Computed values

[hybrid DFT (HSE06)] TiMoO4F2 (P2_1/m): calculated least direct gap = 4.16 eV
[hybrid DFT (HSE06)] C3HBN (P-3m1): calculated least direct gap = 4.29 eV
[DFT (r2SCAN)] InVO4 (C2/m): calculated least direct gap = 1.83 eV
[hybrid DFT (HSE06)] Cs2AgAlAs2 (P4_2/m): calculated least direct gap = 2.26 eV
[DFT (r2SCAN)] Gd2MgO4 (P-3m1): calculated least direct gap = 4.41 eV
[r2SCAN+U] Fe4Pt3O12 (P6_3/mmc): calculated least direct gap = 0.15 eV
[hybrid DFT (HSE06)] (NH4)2Rb3Al4TaF22 (P1): calculated least direct gap = 4.55 eV, density = 3.36 g/cm³, energy above competing phases = 20 meV/atom
[hybrid DFT (HSE06)] Al2WO6 (P321): calculated least direct gap = 4.05 eV, calculated band gap with spin-orbit coupling = 4.01 eV
[hybrid DFT (HSE06)] K2Ag4S3 (C2/m): calculated least direct gap = 0.87 eV, calculated band gap with spin-orbit coupling = 0.86 eV
[r2SCAN+rVV10] BiAuSc2O6 (C2/m): calculated least direct gap = 1.55 eV
[hybrid DFT (HSE06)] zinc-blende GaP (F-43m): calculated least direct gap = 2.79 eV; vs observed: smallest direct gap 2.9 eV (300 K)
[DFT (r2SCAN)] YAu3O6 (C2/m): calculated least direct gap = 1.44 eV